Relaxed structures from a DFT study of interstitial N near the interface of SiO2 on Si3N4

They can include metastable forms and reference structures, such as a clean host or a free molecule. Learned potentials proposed many of the starting structures, and made any amorphous part.

A periodic cell (H22N163O150Si194, charge -2, net moment 1 μB), relaxed in HSE06:
529
Lattice="11.3 11.3 0 -11.3 11.3 0 0.0291 0.0511 25.4063" pbc="T T T"
Si 1.046 19.237 -0.002
O 6.315 10.135 0.137
O -4.995 10.156 0.129
Si -4.432 8.635 0.234
O -2.273 5.907 0.341
N 1.813 6.489 0.336
Si 6.875 8.615 0.257
Si -8.088 9.733 0.312
Si 3.235 9.726 0.298
O -0.814 10.6 0.333
O 10.511 10.58 0.317
N -0.57 7.882 0.406
O -2.298 17.216 0.383
N 1.797 17.773 0.364
N -0.579 19.163 0.453
Si -1.644 2.265 0.684
Si -1.668 13.56 0.712
O 5.005 5.915 0.796
N -7.103 8.378 0.803
N 4.204 8.363 0.816
O 4.999 17.229 0.785
O -0.196 2.964 0.938
N 1.687 9.278 0.854
O -0.217 14.258 0.941
N 1.681 20.562 0.893
Si 1.166 2.032 1.06
N 3.796 11.144 1.067
N -7.522 11.15 1.085
Si 1.153 13.335 1.068
Si -5.16 16.095 1.098
Si 6.135 16.112 1.083
N -2.974 3.115 1.274
Si 3.49 3.842 1.326
Si -5.79 10.917 1.278
Si 5.525 10.914 1.277
N -3.001 14.404 1.31
Si 3.49 15.138 1.328
Si -1.277 6.638 1.388
Si -1.289 17.915 1.442
N -5.031 12.344 1.62
N 6.287 12.345 1.596
O -8.73 13.849 1.671
O 2.564 13.849 1.668
N -6.205 14.815 1.728
N 5.103 14.822 1.714
N -4.671 7.971 1.811
N 6.638 7.958 1.843
N -2.035 12.181 1.846
N 9.278 12.182 1.799
Si -0.677 11.137 1.893
Si 10.631 11.136 1.876
N -0.074 5.54 1.977
Si 1.546 6.158 1.961
N -0.092 16.806 2.016
Si 1.528 17.434 1.989
Si -3.526 12.903 2.089
Si 7.792 12.915 2.053
N 0.691 0.886 2.203
N 0.672 12.192 2.212
N 2.721 4.972 2.33
N 2.723 16.266 2.337
N -4.17 5.303 2.415
Si -6.261 8.424 2.368
Si 5.044 8.42 2.384
N -4.185 16.58 2.445
Si 1.322 9.207 2.557
Si 1.31 20.488 2.593
Si -5.782 13.457 2.73
Si 5.535 13.46 2.709
Si -3.241 3.913 2.788
N -2.133 7.172 2.85
N -0.303 9.772 2.845
N -6.088 10.064 2.79
N 5.215 10.061 2.788
Si -3.26 15.194 2.83
N -0.31 21.081 2.849
Si -3.888 6.946 2.947
H -1.014 9.052 2.913
Si -7.54 11.024 2.884
Si 3.765 11.029 2.867
N -2.148 18.387 2.935
Si -3.903 18.217 2.98
H -1.026 20.378 2.99
N 1.511 7.561 3.064
N 1.473 18.838 3.104
Si -0.3 4.657 3.432
N -4.228 13.846 3.422
N 7.096 13.861 3.377
H 3.622 6.913 3.477
N -8.904 10.182 3.513
N 2.388 10.2 3.484
Si -0.312 15.907 3.468
H 3.625 18.197 3.465
N -6.994 12.567 3.633
N 4.319 12.566 3.594
N 0.875 3.434 3.724
N -1.784 3.91 3.709
N -6.899 7.504 3.674
N 4.421 7.486 3.693
N 0.886 14.714 3.725
N -1.8 15.133 3.749
Si 0.705 1.697 3.822
Si 2.382 4.243 3.842
Si 0.712 12.989 3.834
Si 2.393 15.519 3.843
H -1.574 13.13 4.11
H -1.56 1.928 4.191
N -0.837 1.262 4.419
Si -1.614 6.811 4.492
N -4.478 7.454 4.549
N -0.819 12.574 4.474
N -0.128 6.046 4.603
N 6.829 7.338 4.605
Si -1.648 17.971 4.579
N 2.417 5.668 4.721
Si 1.364 6.937 4.721
N 2.409 16.929 4.741
N -0.134 17.269 4.656
Si 1.351 18.187 4.754
N -9.345 12.431 4.891
N 1.973 12.436 4.869
N 3.477 14.806 4.947
N 3.42 3.52 4.989
N -2.838 5.672 5.025
Si -6.055 7.24 5.147
Si -9.398 10.703 5.106
Si 1.9 10.715 5.091
Si 3.543 13.141 5.084
Si -7.789 13.157 5.106
H 7.546 13.862 5.105
Si 5.237 7.193 5.178
H -3.895 13.756 5.21
N -2.863 16.8 5.157
Si -2.212 4.174 5.427
Si -2.243 15.273 5.482
N 0.351 10.433 5.717
Si 10.287 11.539 5.724
N 0.344 21.668 5.657
N -2.008 7.864 5.809
Si -0.979 11.64 5.846
Si -3.494 6.937 5.883
N 8.158 14.176 5.862
Si 3.357 16.251 5.94
N -2.033 19.001 5.899
Si 3.286 4.981 5.966
N 4.846 5.651 6.032
H 5.556 10.641 6.042
N -3.248 13.986 5.97
N 4.875 17.009 5.968
Si -3.523 18.1 5.959
N 1.858 7.69 6.216
N 3.061 10.129 6.207
N 8.963 10.567 6.177
N -8.245 10.109 6.255
N -2.367 10.736 6.31
H -0.337 16.143 6.347
N 1.887 18.923 6.251
H -5.768 10.674 6.421
H -0.492 5.221 6.485
N -6.233 8.294 6.554
N 5.052 8.259 6.556
N 4.173 12.777 6.629
N -1.044 15.483 6.642
N -1.149 4.485 6.694
N -7.157 12.82 6.683
Si -7.943 8.486 6.83
Si 3.352 8.538 6.824
Si 4.407 11.07 6.826
Si -1.972 9.136 6.907
Si -2.028 20.338 6.908
Si -7.045 11.116 6.973
N 6.938 12.225 7.215
N -0.619 0.803 7.269
N -4.279 6.579 7.342
N 2.239 5.144 7.36
Si 0.417 10.668 7.434
N -0.498 12.163 7.368
Si 7.478 13.823 7.386
N 2.403 16.342 7.398
Si 5.815 16.578 7.365
N -4.33 17.829 7.42
Si 0.315 21.902 7.37
N 6.055 14.881 7.456
Si -5.54 16.553 7.451
Si 7.927 10.929 7.571
Si -3.859 13.786 7.556
N -5.274 14.824 7.647
Si 1.815 6.775 7.736
N -3.605 9.17 7.709
N 7.654 9.163 7.686
Si -4.962 8.136 7.839
Si -3.356 10.904 7.753
Si 1.91 17.973 7.769
Si 6.303 8.132 7.861
N -4.556 12.172 7.922
N -0.515 9.309 7.967
Si 4.796 13.743 8.019
N -0.564 20.546 7.961
N -9.73 11.495 8.139
Si -6.668 13.837 8.091
Si -1.099 3.834 8.243
N 0.516 3.138 8.258
N 3.162 7.644 8.321
N 1.647 11.503 8.331
N 0.68 14.404 8.348
Si -0.968 15.018 8.257
N 3.214 18.922 8.345
Si 0.439 1.468 8.389
N -2.409 2.756 8.456
N 4.286 10.519 8.456
N -2.397 14.023 8.501
Si 1.892 4.041 8.618
Si 0.515 12.76 8.591
N -7.13 10.839 8.695
Si 2.137 15.212 8.693
N 4.977 16.82 8.825
N 4.855 5.488 8.864
N 0.556 6.938 8.923
N -8.097 14.364 8.869
N 0.628 18.18 8.917
N 3.42 14.164 9.034
N 8.669 11.244 9.093
N 5.811 12.913 9.083
N -2.519 11.163 9.212
Si -5.691 11.671 9.243
Si 0.262 8.599 9.306
Si 0.256 19.826 9.27
Si 2.78 10.764 9.364
Si -8.757 10.954 9.417
Si -6.935 6.964 9.454
Si 4.275 6.973 9.453
N -5.655 8.138 9.458
N 5.625 8.055 9.492
Si 9.288 12.786 9.536
H 5.308 16.184 9.54
N -1.133 4.881 9.605
Si 5.145 11.496 9.621
Si -2.017 12.774 9.611
N -0.986 16.081 9.595
H -6.071 16.224 9.617
N -6.271 13.155 9.716
N 1.686 20.805 9.843
N -0.319 1.216 9.936
N 1.753 9.45 9.874
N -0.405 12.529 10.023
N 1.88 16.148 10.133
H -1.853 16.155 10.104
H -1.939 4.76 10.198
N 1.645 4.818 10.152
Si 0.197 5.755 10.198
Si 0.359 16.954 10.187
N -4.914 10.649 10.321
N 6.345 10.563 10.36
Si -7.813 13.584 10.408
N 3.682 11.79 10.495
Si 7.888 11.22 10.601
Si -3.338 11.188 10.698
N -8.965 12.274 10.655
Si 3.17 13.454 10.732
Si -5.463 9.124 10.848
N -0.409 8.728 10.878
Si 5.871 9.027 10.885
N -0.381 19.884 10.863
N 3.8 6.474 11.042
H -2.536 7.116 11.032
N -3.031 12.896 10.985
N 8.361 12.894 10.962
H -2.467 18.213 11.034
N 3.971 17.764 11.058
Si 0.571 0.81 11.329
Si 2.848 5.022 11.346
N 1.684 13.378 11.373
Si 3.068 16.262 11.36
Si 1.169 20.451 11.44
Si 1.142 9.304 11.463
Si 0.397 12.418 11.521
N -7.721 14.772 11.707
N 3.91 14.779 11.71
Si -1.289 18.73 11.746
N -0.178 6.296 11.827
Si -1.353 7.603 11.753
N -0.068 17.467 11.82
O -4.289 8.752 11.944
N -6.854 9.143 11.924
N 4.479 9.101 11.947
O 7.053 8.655 11.958
N 8.644 10.734 12.128
N -10.412 10.621 12.238
N 0.885 10.789 12.222
Si -7.517 7.594 12.326
Si 3.704 7.617 12.332
N -2.701 10.809 12.268
N 1.997 8.07 12.426
Si 9.035 12.421 12.432
N 2.052 19.27 12.393
Si -2.424 12.537 12.532
N -0.56 1.547 12.562
N -0.792 12.98 12.715
O 2.157 5.447 12.77
O 2.328 16.691 12.769
Si 1.098 6.671 12.924
Si 1.202 17.841 12.914
Si 7.426 9.914 12.965
Si -3.936 9.953 13.022
O -5.749 15.993 12.954
O 5.695 16.021 13.034
N 6.074 11.039 13.056
N -5.302 11.051 13.065
Si -6.875 14.832 13.249
N -1.707 8.235 13.314
Si -6.756 10.203 13.325
Si 4.588 10.223 13.304
Si 4.587 14.825 13.296
N -1.683 19.367 13.29
H -1.159 9.07 13.488
O -8.117 11.057 13.522
O 3.232 11.075 13.539
H -1.095 20.165 13.505
O -6.087 13.49 13.615
Si 1.635 10.835 13.74
O 8.055 12.872 13.67
O -3.456 13.008 13.71
O 5.443 13.538 13.727
N -6.623 7.04 13.786
N 4.596 7.007 13.773
Si -9.682 10.691 13.769
O -3.817 6.778 13.926
Si -5.347 17.229 13.923
O -3.891 18.003 13.897
Si -5.252 5.975 13.966
Si -4.948 12.443 13.99
Si 6.524 12.405 13.985
Si 0.063 1.843 14.1
O 1.136 3.042 14.163
Si 0.009 13.29 14.16
O 1.052 14.513 14.289
O 0.769 6.937 14.504
Si -2.885 7.99 14.529
O 0.849 18.109 14.494
Si -2.902 19.189 14.478
O 3.512 3.777 14.612
N 7.591 9.406 14.618
O -10.439 11.825 14.602
O 0.891 11.989 14.561
O 3.574 15.023 14.622
N -3.778 9.461 14.672
O 1.362 9.529 14.66
O 1.408 20.677 14.658
N -6.506 9.533 14.924
N 4.862 9.524 14.889
O -1.073 2.149 15.187
Si 4.471 7.916 15.235
Si -6.811 7.903 15.264
O -1.114 13.515 15.286
O -5.153 16.44 15.339
Si 2.171 3.281 15.395
O -5.057 5.21 15.394
Si 1.453 8.114 15.409
Si 2.208 14.621 15.425
Si 1.491 19.274 15.436
O -5.024 11.832 15.505
O 6.444 11.781 15.496
Si 6.306 10.146 15.61
Si -5.073 10.189 15.645
O 2.974 7.725 15.782
O 3.012 18.916 15.822
O -2.203 19.001 15.927
O -2.187 7.807 15.976
O -8.93 13.168 16.227
O 2.393 13.194 16.243
O 1.452 4.35 16.43
O -5.723 7.421 16.393
O 5.548 7.375 16.351
O 1.544 15.682 16.53
Si -5.024 17.262 16.716
Si -1.088 1.98 16.781
O -0.845 5.809 16.848
Si -4.979 6.019 16.775
O 0.773 8.284 16.865
Si -1.061 13.285 16.863
O -0.85 17.034 16.855
O 0.8 19.498 16.877
O 6.169 9.926 17.236
O -2.547 12.827 17.232
O 8.732 12.825 17.16
Si -2.04 18.059 17.223
O 0.059 0.968 17.277
Si -2.011 6.844 17.255
O -5.158 9.963 17.264
O 0.083 12.235 17.279
O -3.531 17.403 17.339
Si 0.153 4.662 17.385
O -3.499 6.194 17.411
Si -9.637 12.182 17.356
Si 1.69 12.201 17.359
Si 0.206 15.956 17.442
O -0.784 3.367 17.515
O -9.367 10.557 17.47
O 1.984 10.581 17.475
O -0.679 14.629 17.643
O -5.867 16.416 17.764
O 5.478 16.442 17.796
Si 1.216 9.269 18.081
Si 1.2 20.522 18.082
O -6.624 14.072 18.384
O 4.695 14.087 18.389
Si 7.967 13.068 18.548
Si 5.837 10.746 18.597
Si -5.472 10.763 18.638
Si -3.344 13.087 18.591
O -4.04 14.549 18.607
O 7.281 14.535 18.607
O -1.676 18.799 18.638
O -1.615 7.553 18.672
O 6.836 11.978 18.712
O -9.045 12.848 18.714
O 2.271 12.864 18.725
Si -5.517 15.2 18.745
O -0.221 20.968 18.726
O -0.184 9.736 18.758
O -6.932 11.441 18.783
O 4.389 11.453 18.75
O -4.483 12.002 18.753
Si 5.81 15.202 18.755
O 0.564 5.067 18.881
O 0.568 16.446 18.927
Si -7.487 12.924 19.131
Si 3.832 12.931 19.126
O 2.093 8.392 19.163
O 2.082 19.687 19.191
Si -1.343 20.121 19.532
Si -1.303 8.883 19.558
O 9.046 12.775 19.708
O -2.723 9.608 19.795
O 8.548 9.565 19.773
O -2.278 12.819 19.764
O 6.025 9.822 19.926
O -5.257 9.834 19.955
O 3.834 6.566 20.21
O -5.574 15.911 20.188
O 5.746 15.903 20.205
O 3.837 17.863 20.215
Si 0.724 4.963 20.478
Si 2.496 7.471 20.452
Si 0.73 16.28 20.518
Si 2.503 18.768 20.482
O 1.83 3.808 20.712
O -7.401 13.4 20.671
O 3.909 13.4 20.671
O 1.825 15.107 20.723
O 1.305 6.435 20.888
Si -3.92 9.847 20.875
Si 7.356 9.829 20.851
O 1.323 17.739 20.957
O -0.72 20.021 21.043
Si 4.83 5.611 21.084
O -0.679 8.772 21.063
Si 4.835 16.905 21.086
Si 8.962 12.269 21.24
O -0.655 4.538 21.276
Si -2.339 12.299 21.288
O -0.652 15.852 21.311
Si 3.119 3.241 21.502
O -3.632 11.319 21.54
O 7.654 11.311 21.493
Si 3.12 14.537 21.503
O 10.222 11.333 21.612
O -1.054 11.384 21.63
O 2.861 8.46 21.694
O 2.873 19.757 21.723
O 3.975 4.542 21.957
O -5.513 6.53 21.98
O 5.791 6.522 21.984
O -4.022 8.699 22.01
O 7.258 8.697 22.007
O 8.968 13.688 22.027
O 3.977 15.838 21.957
Si -0.447 9.981 22.148
O -2.346 13.712 22.083
Si -0.481 21.225 22.134
Si -1.263 3.543 22.447
O 1.131 10.282 22.377
O 1.096 21.535 22.359
Si -1.258 14.858 22.484
O -8.649 13.762 22.81
O 2.653 13.761 22.815
Si -4.492 7.396 22.875
Si 6.809 7.392 22.882
O -0.014 2.691 22.991
Si -9.126 9.197 22.97
Si 2.195 9.207 22.953
O -0.013 13.987 23.006
O -3.213 6.479 23.27
O -3.211 17.777 23.283
O -1.161 9.484 23.501
O -1.177 20.731 23.501
Si 1.404 2.947 23.682
O -1.984 4.323 23.67
O 1.455 4.624 23.749
Si 1.408 14.245 23.69
O -1.958 15.64 23.718
O 1.28 8.146 23.772
O 1.451 15.922 23.759
O 1.27 19.441 23.81
O 3.691 6.541 24.007
O 3.24 9.809 24.048
O 3.668 17.851 24.013
O -8.102 9.835 24.064
Si -2.966 5.361 24.431
N -5.192 7.792 24.384
N 6.12 7.775 24.402
Si -2.964 16.67 24.457
Si 2.548 5.507 24.581
Si 2.538 16.808 24.596
H -1.725 1.84 24.715
H -1.771 13.128 24.747
O 1.504 1.89 24.904
O 1.499 13.19 24.914
O -4.376 4.774 25.016
O -4.371 16.064 25.031
Si -6.595 7.172 25.134
Si 4.712 7.159 25.144
Si -1.341 9.282 25.088
Si -1.337 20.557 25.098
O 3.357 4.238 25.182
O 3.357 15.541 25.184
O -2.859 8.889 25.335
Si 1.085 8.002 25.366
O 8.446 8.876 25.364
